Li2NbOF5 (P3_1, #144) by DFT (PBE) -> lattice constant a 5.037 Å, lattice constant c 13.86 Å, density 3.564 g/cm³, mean distance to the nearest neighbour 1.918 Å [experimental value: Li2NbOF5 (Li2ZrF6 type, P-31m): density 3.8 g/cm³ (powder)]
BaFeSn2O6 (P4/mmm) by MACE-MPA-0 (machine-learned potential) (remark: without LO-TO splitting) -> highest zone-center phonon frequency 832 cm⁻¹
Fe6SnGe2Si3 (P3m1, #156), +2.4% uniaxial strain parallel to [0001] by DFT (PBEsol) (remark: doubtful) -> energy relative to the unstrained cell 4.412 meV/atom
PtNi3SiGe3 (Pm, #6), biaxial ε_∥ = +1.6%, (001) plane by LDA (VWN) -> density of states within about 0.2 eV of the Fermi level 0.298 states/eV per atom
Ba2LaTaO6 (R-3, #148) by HSE06 hybrid DFT -> calculated smallest direct gap 5.343 eV
cubic BaZrO3 (Pm-3m), -1.5% biaxial strain in the (001) plane by DFT (PBE) (remark: doubtful) -> hole mass (harmonic mean over directions) 1.226 m_e
ScNbP2 (Pmc21) by DFT (PBE) (remark: doubtful: it includes the strain energy of another functional's geometry) -> formation energy -0.94 eV per atom
SiGe (Pmma, #51), biaxial ε_∥ = +2%, (010) plane by MACE-MPA-0 (machine-learned potential) -> energy relative to the unstrained cell 8.671 meV/atom, mean in-plane stress, positive in tension 3.105 GPa
Cu2InAlO4 (C2/m, #12), +1.6% uniaxial strain parallel to [010] by HSE06 hybrid DFT -> calculated smallest direct gap 2.743 eV
As2Te3, sheet, +2.4% biaxial strain in its plane by GLLB-SC -> mean electron effective mass 0.12 electron masses
tantalum pentoxide (Cmmm, #65) by DFT (PBEsol) -> formation energy -2.85 eV per atom [experimental value: Ta2O5 (β, orthorhombic): formation enthalpy -2045.3 kJ/mol]
Cd3ZnS3Se (R3m, #160), biaxial ε_∥ = +0.8%, (10-10) plane by PET-OMat-S+D3(BJ) (machine-learned potential) (remark: without LO-TO splitting) -> highest zone-center phonon frequency 284 cm⁻¹
TaNbP2 (P3m1, #156) by DFT (PBEsol) (remark: doubtful: it includes the strain energy of another functional's geometry) -> formation energy -0.13 eV per atom
CaMg2PBi (P3m1, #156), biaxial ε_∥ = +3.6%, (11-20) plane by WC -> calculated band gap 0.17 eV
K2AuAs (Cmcm, #63) by DFT (PBE) (remark: doubtful) -> hole mass (harmonic mean over directions) 1.466 m_e
Zn7S4Se3 (R3m, #160), biaxial ε_∥ = +1.5%, (0001) plane by DFT (PBEsol) -> volume 21.0 Å³ per atom